Calculated properties

Na₃MnRh₃S₈ in R3̄m, no. 166
functional: r²SCAN
largest magnetic moment from the spin density integrated over an atomic sphere: 3.12 Bohr magnetons

V₂WRh₉ in P4/mmm, no. 123
functional: r²SCAN
⟨V_Bader⟩(V): 9.2 Å³
⟨V_Bader⟩(W): 12.9 Å³
⟨V_Bader⟩(Rh): 14.7 Å³

LiTlPdO₄ in Imma, no. 74
functional: r²SCAN shifted to the HSE06 gap
static index of refraction (electronic only): 2.34
electronic part of the relative permittivity (εel): 5.49
589 nm refractive index: 2.49
Δn(λ → ∞): 0.148
birefringence value (Δn) at λ = 589 nm: 0.179
direct-transition absorption onset at α = 1 × 10⁴ cm⁻¹: 3.11 eV

LaCo₂SiP in I4mm, no. 107
functional: r²SCAN
enthalpy of formation: -0.84 eV atom⁻¹

CaYIn₄ in Pmmm, no. 47
functional: r²SCAN
remark: metallic, and in good metals electrons carry most of the heat
B/G: 1.77
P-wave velocity VP: 3.84 km s⁻¹
transverse sound velocity: 2.18 km s⁻¹
mean sound velocity vm: 2.42 km s⁻¹
θD: 244 K
glass limit of κ_lat: 0.52 W/(m K)

C₅H₉NO₂ in P2₁2₁2₁, no. 19
functional: r²SCAN+rVV10
B/G: 2.31
P-wave velocity VP: 4.62 km s⁻¹
transverse sound velocity: 2.42 km s⁻¹
mean sound velocity vm: 2.71 km s⁻¹
θD: 410 K
glass limit of κ_lat: 1.4 W/(m K)

Li₄CrOsO₆ in C2, no. 5
functional: r²SCAN+U
V/N: 8.8 A^3/atom

BaTmAuTe3 in Cmcm
functional: HSE
remark: 4f levels left out
calculated bandgap energy: 1.17 eV

ScHfIrPd in F4̄3m, no. 216
functional: r²SCAN
interband ε2 at 0.5 eV: 44
interband ε2 at 0.75 eV: 45
interband ε2 at 1 eV: 43
interband ε2 at 1.25 eV: 22
interband ε2 at 1.5 eV: 15
interband ε2 at 2 eV: 8.3

Sc₂CuSi in Amm2, no. 38
functional: r²SCAN
bulk modulus K: 95 GPa

Cr₂Ni₃Pt₃ in Pmmm, no. 47
functional: r²SCAN
worst-axis resistivity scaling figure of merit ρ0 × λ: 11.8 ×10⁻¹⁶ Ω m²
transport spin polarization Pt: 45 %

BaSn₂Te₃ in P3̄m1, no. 164
functional: r²SCAN+rVV10 shifted to the HSE06 gap
calculated onset–gap separation (E_onset − E_gap): 0.29 eV
direct-transition absorption onset at α = 10 × 10⁴ cm⁻¹: 1.78 eV
α at 589 nm (direct transitions only): 31 per μm
η_max of an ideal 0.5 μm thick solar cell (direct transitions only): 26.0 %

NiPtCrO6 in P-31c
functional: r²SCAN+U
Ni 3d partial density of states at the Fermi level per eV per Ni atom: 0.22
Pt 5d partial density of states at the Fermi level per eV per Pt atom: 0.31
Cr 3d partial density of states at the Fermi level per eV per Cr atom: 0.62
O 2p partial density of states at the Fermi level per eV per O atom: 0.29

Cs2Au2SnS4 in Fddd
functional: r²SCAN+rVV10
stiffness coefficient c11: 46.5 GPa
stiffness coefficient c12: 20.1 GPa
stiffness coefficient c13: 10.0 GPa
stiffness coefficient c22: 29.3 GPa
stiffness coefficient c23: 10.0 GPa
stiffness coefficient c33: 28.6 GPa

La₈CoRh₂Ir in P2/m, no. 10
functional: r²SCAN
⟨V_Bader⟩(La): 31.3 Å³
⟨V_Bader⟩(Co): 29.4 Å³
⟨V_Bader⟩(Rh): 36.0 Å³
⟨V_Bader⟩(Ir): 39.2 Å³

Y2AgSe in Cmcm
functional: r²SCAN
Y 4d partial density of states at the Fermi level per eV per Y atom: 0.75
Ag 4d partial density of states at the Fermi level per eV per Ag atom: 0.051
Se 4p partial density of states at the Fermi level per eV per Se atom: 0.065

Y₃Mg₃CuAuGa in P6̄, no. 174
functional: r²SCAN
bare plasma frequency ωpl: 3.38 eV
root-mean-square Fermi velocity: 4.06 ×10⁵ m/s
ρ0λ product: 19.5 ×10⁻¹⁶ Ω m²
lowest plasma frequency ωp: 1.98 eV
largest principal value of ωp: 5.15 eV
resistivity × MFP along the best axis: 8.19 ×10⁻¹⁶ Ω m²

NaNbSeS in P6₃mc, no. 186
functional: HSE
calculated direct gap Eg^dir: 1.65 eV
calculated band gap in the presence of spin-orbit coupling: 1.02 eV

YZr2P3 in Immm
functional: r²SCAN
EFG Vzz (Y): -2.95 ×10²¹ V/m²
asymmetry parameter η of the Y EFG tensor: 0.26
EFG Vzz (Zr): 1.66 ×10²¹ V/m²
asymmetry parameter η of the Zr EFG tensor: 0.50
modulus of the zirconium nuclear quadrupole coupling e²Qq/h: 7.09 MHz
highest pure quadrupole resonance frequency of zirconium: 2.04 MHz

Sr₃Nd₂UAs₆ in C2/m, no. 12
functional: r²SCAN+rVV10
hole effective mass at 4° from the normal to the bc plane: 0.69 m₀
effective hole mass parallel to b: 1.5 m₀
effective mass of holes at 4° to the c-axis: 1.8 m₀

Cr₃Ni₂Rh₆ in P1̄, no. 2
functional: r²SCAN
EFG Vzz (Ni): 0.89 ×10²¹ V/m²
asymmetry parameter η of the Ni EFG tensor: 0.23
modulus of the nickel nuclear quadrupole coupling e²Qq/h: 3.49 MHz
highest pure quadrupole resonance frequency of nickel: 1.76 MHz

Rb₂YbNb₂O₇ in I4/mmm, no. 139
functional: r²SCAN
calculated bandgap energy: 0.00 eV

ZrRh₂Pd in P4/mmm, no. 123
functional: r²SCAN
V/N: 15.4 A^3/atom

Ni₂Pd₃Pt₂ in C2/m, no. 12
functional: HSE
calculated bandgap energy: 0.00 eV